* CaMgO2 (calcium magnesium dioxide), (010)-oriented film, with a thickness of about 9 Å: HSEsol ionization potential 5.3 eV
* SnGe4 [I4_1/a], Ga at the Sn position (Ga_{Sn}), 1 of 6 replaced: rev-vdW-DF2 (remark: doubtful: it includes the strain energy of another functional's geometry) substitution energy 0.0 eV